First-principles data

According to rev-vdW-DF2//r2SCAN+rVV10, MoCl5 adsorbed on TiN(111), with a full layer of NH in the places of the next N (0.93 nm² cell) (remark: not checked against measurements; crowded by its periodic images; the adsorbed molecule is an ion) has an adsorption energy for molecular (undissociated) adsorption, negative if favourable of -1.88 eV.
According to r2SCAN+rVV10, MoO2Cl2 adsorbed on a full inhibitor layer of butylamine (bound by BuNH2 → C4H11N*; 1.7 per nm²) on amorphous Si3N4 with 4.3×10¹⁴ cm⁻² NH2 and 4.3×10¹⁴ cm⁻² NH (in-plane cell area 1.16 nm²) (remark: not checked against measurements; one patch of a glass that a learned potential made; the slab has a lower form) has an adsorption energy for molecular (undissociated) adsorption, negative if favourable of -1.83 eV.
According to r2SCAN+rVV10, (3-aminopropyl)triethoxysilane adsorbed on clean ruthenium (0001) surface (in-plane cell area 1.01 nm²) (remark: crowded by its periodic images) has an adsorption energy for molecular (undissociated) adsorption, negative if favourable of -2.63 eV.
According to rev-vdW-DF2//r2SCAN+rVV10, (cyclopentadienyl)trimethoxohafnium adsorbed on a full inhibitor layer of aniline (bound by aniline → C6H6N* + ½ H2; 2.0 per nm²), less one molecule per cell, on clean tungsten (110) surface (in-plane cell area 1.48 nm²) (remark: not checked against measurements) has an adsorption energy for molecular (undissociated) adsorption, negative if favourable of -2.54 eV.
At the HSE06-D3(BJ)//r2SCAN+rVV10 level, (2,4-dimethylpentadienyl)(ethylcyclopentadienyl)ruthenium adsorbed on a full inhibitor layer of butylphosphonic acid (bound by BuPO3H2 + OH* → PC4H10O3* + H2O; 3.4 per nm²), less one molecule per cell, on amorphous SiO2 with 4.1 OH per 100 Å² of surface (in-plane cell area 1.45 nm²) (remark: not checked against measurements; one patch of a glass that a learned potential made; the slab has a lower form) shows an adsorption energy for molecular (undissociated) adsorption, negative if favourable of -0.99 eV.
According to rev-vdW-DF2//r2SCAN+rVV10, hexafluoroacetylacetone (enol) adsorbed on amorphous Al2O3 with 7.2 OH per 100 Å² of surface (in-plane cell area 1.11 nm²) (remark: not checked against measurements; one patch of a glass that a learned potential made; the slab has a lower form) has an adsorption energy for molecular (undissociated) adsorption, negative if favourable of -1.18 eV.
At the rev-vdW-DF2//r2SCAN+rVV10 level, acetic acid adsorbed on amorphous TiO2 with 4.1 OH per 100 Å² of surface (in-plane cell area 1.46 nm²) (remark: not checked against measurements; one patch of a glass that a learned potential made) shows an adsorption energy for molecular (undissociated) adsorption, negative if favourable of -1.17 eV.
At the rev-vdW-DF2//r2SCAN+rVV10 level, CF3C2H4SH adsorbed on amorphous HfO2 with 6.7 OH per nm² (1.19 nm² cell) (remark: not checked against measurements; one patch of a glass that a learned potential made) shows an adsorption energy for molecular (undissociated) adsorption, negative if favourable of -0.91 eV.
According to optB88-vdW//r2SCAN+rVV10, SiH3Cl adsorbed on amorphous Si2N2O functionalized with NH2 at 1.7/nm², OH at 3.4/nm² and NH at 3.4/nm² (in-plane cell area 1.18 nm²) (remark: not checked against measurements; one patch of a glass that a learned potential made; the slab has a lower form) has an adsorption energy for molecular (undissociated) adsorption, negative if favourable of -0.50 eV.
At the rev-vdW-DF2//r2SCAN+rVV10 level, GaCl3 adsorbed on a full inhibitor layer of butanethiol (bound by BuSH → C4H9S* + ½ H2; 5.9 per nm²) on bare Mo(110) (1.54 nm² cell) (remark: not checked against measurements) shows an adsorption energy for molecular (undissociated) adsorption, negative if favourable of -0.35 eV.
According to r2SCAN+rVV10, tetrakis(dimethylamido)hafnium adsorbed on a full inhibitor layer of pyrrole (bound by pyrrole → C4H4N* + ½ H2; 4.0 per nm²) on clean copper (111) surface (in-plane cell area 1.48 nm²) (remark: not checked against measurements) has an adsorption energy for molecular (undissociated) adsorption, negative if favourable of -0.83 eV.